Within r²SCAN + spin-orbit coupling, mobile electrons in In3AlSb4 [P-43m, #215] (remark: The undoped crystal's own electrons and holes change the coefficient by 10 μV/K or more up to 10¹⁸ per cm³ at 900 K, and the second set's often at heavier doping and lower temperature too. Those values hang on the gap, and on giving electrons and holes the same relaxation time. r2SCAN usually makes a gap too narrow. HSE06 gives these bands a gap of 0.60 eV) is found to have a thermopower at 300 K for a doping level of 1e+18 cm⁻³ of -106 μV K⁻¹, a thermopower at 300 K for a doping level of 1e+19 cm⁻³ of -54 μV K⁻¹ and a thermopower at 300 K for a doping level of 1e+20 cm⁻³ of -65 μV K⁻¹.

Holes in the valence band of La2O2Te [I4/mmm, #139] was studied in HSE06 + spin-orbit coupling, where its thermopower at 300 K for a doping level of 1e+18 cm⁻³ equals 481 μV K⁻¹, its thermopower at 300 K for a doping level of 1e+19 cm⁻³ equals 291 μV K⁻¹, its thermopower at 300 K for a doping level of 1e+20 cm⁻³ equals 166 μV K⁻¹ and its thermopower at 300 K for a doping level of 1e+21 cm⁻³ equals 90 μV K⁻¹.